First-principles data

Pb8Cr7OsO32 (P1) (element: Os) was studied in r2SCAN, where its average screening-induced shift of the osmium 4f7/2 level equals 0.99 eV.